DFT results

DFT (PBE) run on AlGa5Se6, sheet, -0.75% biaxial strain in its plane finished: theoretical Eg^dir = 2.213 eV
DFT (PBE) run on In3GaSb4 (space group P3m1) (remark: doubtful: it includes the strain energy of another functional's geometry) finished: ΔEf = -0.11 eV per atom